First-principles data

formula	symmetry	system	functional	remark	result
Al2O3/As-terminated GaAs(001)	-	Al atom (bonded to 5 O at 1.86 to 1.95 Å; 2.2 Å into the amorphous Al2O3 from the interface) in a stack	r2SCAN ΔSCF on HSE06 geometries	atoms' shifts narrowly missed their lab check; one small model of the interface; the frozen core made Al's shifts 12% off in test molecules	ΔE_B(Al 2p) referenced to the average line position inside the a-Al2O3 layer -0.38 eV
3C-SiC	F-43m	K on C's site	HSE06	-	K–Si nearest-neighbour bond length for charge +4 2.57 Å; K off-site displacement, q = +4 0.05 Å; K–Si nearest-neighbour bond length for charge +3 2.59 Å; K off-site displacement, q = +3 0.07 Å; K–Si nearest-neighbour bond length for charge +2 2.61 Å; K off-site displacement, q = +2 0.07 Å
single nitrogen atom on a pristine suspended single-layer 1H-MoS2 membrane	-	transition-state structure for through-plane transport	r2SCAN+rVV10	bonds of the sheet break open	distance to the membrane center plane 0.76 Å; Bader charge on N -1.27 e; magnetic moment in the PAW sphere of N 0.03 μB; nearest-neighbour N(guest)–S(sheet) separation 1.66 Å; nearest-neighbour N(guest)–Mo(sheet) separation 2.02 Å; max. atomic displacement (sheet) 0.34 Å
polar orthorhombic (space group No. 29) HfO2 co-substituted with Al (12.5% of cation sites) and Ce (6.25% of cation sites) plus compensating O-site vacancies (3.12% of O sites)	-	stress-free, Hf26Al4Ce2O62 SQS supercell, one configuration	r2SCAN	not checked against measurements	unit-cell edge length a 5.256 Å; unit-cell parameter b 4.988 Å; lattice constant c 5.069 Å